Computed values

[r²SCAN+rVV10] Dy2CCl2 in P-3m1 (remark: 4f moments left out): magnetization M = 0.0 μB per atom
[r²SCAN+rVV10] Ca2 In1 N1 in Cmcm: magnetization M = 0.0 μB per atom
[r²SCAN+rVV10] Cl1 F2 Si1 in P2₁/c: magnetization M = 0.0 μB per atom
[DFT-r2SCAN] Ba2 O6 Sb1 Tb1 in Fm-3m (remark: 4f moments left out): magnetization M = 0.0 μB per atom